Computed values

With linear response in PBEsol, we obtain for NiPd6Se4 (P21212, No. 18) an EPC constant λ of 0.40.